Calculated properties

- ScClIBr in No. 5: LDA ΔH_mix relative to ScClI2 (C2/m) and ScClBr2 (C2/m) 3.403 meV atom⁻¹